First-principles data

Tl3SbTe3 in R3m / DFT (PBE) / lattice constant a 11.14 Å / lattice constant c 7.394 Å / density 7.003 g/cm³ / mean distance to the nearest neighbour 3.068 Å / shortest distance from Sb to its first shell of neighbours 2.832 Å / longest distance from Sb to its first shell of neighbours 2.832 Å
ilmenite TiFeO3 in R-3 / DFT (PBEsol) / lattice constant a 5.024 Å / lattice constant c 13.87 Å / density 4.985 g/cm³ / mean distance to the nearest neighbour 1.922 Å / shortest distance from O to its first shell of neighbours 1.896 Å / longest distance from O to its first shell of neighbours 2.125 Å; vs expt.: a = 5.088, c = 14.08 Å (ilmenite), density 4.7 g/cm³ (ilmenite)
tetragonal TaNbRu2 in P4mm, +3% (110) biaxial strain / r2SCAN meta-GGA / lattice constant a 3.049 Å / lattice constant c 28.11 Å / density 12.12 g/cm³ / mean distance to the nearest neighbour 2.665 Å / shortest distance from Ru to its first shell of neighbours 2.598 Å / longest distance from Ru to its first shell of neighbours 3.411 Å
orthorhombic TaW3S8 in Pmm2, +2% (010) biaxial strain / r2SCAN+D3(BJ) / lattice constant a 3.274 Å / lattice constant b 12.19 Å / lattice constant c 5.677 Å / density 7.247 g/cm³ / mean distance to the nearest neighbour 2.427 Å / shortest distance from W to its first shell of neighbours 2.418 Å